Task: estimate the r2SCAN+rVV10 result for the reaction H2(g) + CH3* → H* + CH4(g) (exchange with a surface group; the molecule's H atom bonds to the surface group's C atom, and the rest of the molecule stays on the surface) at a surface Ga atom on (110)-oriented GaP surface, otherwise free of adsorbates (a neighbouring P bears H, 1.25 nm² cell) (remark: charges from the smooth valence density).
Answer: effective Bader charge at the TS geometry of the Ga atom taking part in the reaction 0.96 e and effective Bader charge at the TS geometry of the C atom taking part in the reaction -0.49 e